We ran DFT-r2SCAN on manganese on Ni sites in the NiAl(110) / Si-terminated 3C-SiC(111) coincidence interface (solute substitution for Ni at a distance of 1.1 Å from the interface plane, one solute per 1.16 nm², 10:14 surface-cell coincidence, 10.9° rotation, strain on SiC 1.4% and -0.6%) (remark: not checked against measurements; an idealized interface, with no sites tried inside the SiC) and found that its ΔE<sub>seg</sub> from a substitutional site in bulk NiAl (negative = attractive) is -0.46 eV.

We ran DFT-r2SCAN on W substituting for Ni at the Σ3 (111)[1-10] symmetric tilt grain boundary in CsCl-type NiAl (one solute atom per 0.57 nm²) (remark: not checked against measurements) and found that its lowest segregation energy, referenced to a substitutional site in bulk NiAl (negative values favour segregation) is -0.38 eV.